Simulation summary

As measured, Eu (bcc, Im-3m) has an ordered moment of 5.9 μB (for Eu, helicoidal structure).
Task: estimate the revPBE+D3 result for europium (Im3̄m).
Answer: spin moment of Eu 7.07 μB